First-principles data

Formula, System, Theory, Remark, d_min(O_molecule–Cu_surface) [Å], d_min(H_molecule–O_surface) [Å], d_min(H_molecule–S_surface) [Å], net Bader charge on the adsorbed molecule [e]
clean Cu(111), "H2O adsorbed on a full inhibitor layer of methanesulfonic acid (bound by MeSO3H → CH3SO3* + ½ H2; 5.4 per nm²), slab cell with a surface area of 1.48 nm²", r2SCAN+rVV10, includes a rearrangement of the surface, 2.02, 1.63, 2.69, 0.07